r2SCAN run on Y2FeN3 [Immm, No. 71] finished: E_form = -1.39 eV/atom
HSEsol run on Li6TeS2 [I4/mmm] finished: computed energy band gap = 2.97 eV
PBE run on Cu2CrSe4 [I-42m, No. 121] finished: crystallographic density Dx = 4.80 g cm⁻³, decomposition energy ΔEd (compound minus competing phases) = 24 meV/atom, atomisation energy per atom = 3.38 eV/atom
HSE06 run on Bi2Sn2Te5 [P-3m1, No. 164] finished: net magnetization = 0.00 μB/atom
PBE run on YNbO4 [I41/amd, No. 141] finished: E_form = -3.10 eV/atom
optB86b-vdW run on tetragonal BaSnF4 finished: V/N = 17.2 Å^3/atom
r2SCAN+rVV10 run on Rb2Pb2O3 [I213, No. 199] finished: computed energy band gap = 2.05 eV
r2SCAN run on BaBe2GaP3 [P42/mmc, No. 131] finished: computed energy band gap = 0.00 eV
r2SCAN+rVV10 run on Tl3PbF5 [P4/nmm, No. 129] finished: modulus of rigidity = 12 GPa, E = 32 GPa
r2SCAN run on LuCuSb2 [P4/nmm, No. 129] finished: E_form = -0.57 eV/atom
PBE run on LuYAl2O6 [P21/m, No. 11] finished: crystallographic density Dx = 6.65 g cm⁻³, decomposition energy ΔEd (compound minus competing phases) = 28 meV/atom, atomisation energy per atom = 6.67 eV/atom
PBE run on Li2VCl4 [Imma] finished: crystallographic density Dx = 2.42 g cm⁻³, decomposition energy ΔEd (compound minus competing phases) = 22 meV/atom, atomisation energy per atom = 3.62 eV/atom